DFT results

rSCAN gives Hg2Sn2BiAs3 [C2] (remark: doubtful: it includes the strain energy of another functional's geometry) an E_mix (ref. HgSnAs2 and HgSnBi2, both I-42d) of 19.35 meV/atom.